Calculated properties

r2SCAN predicts that Re on W's site in WC (P-6m2) has a q_Bader(Re) of 1.04 e, a Re site moment, m(Re) of 0 μ_B, an Ω_rel of -1.1 Å³, a shortest rhenium-carbon distance of 2.18 Å and a shortest rhenium-tungsten distance of 2.84 Å.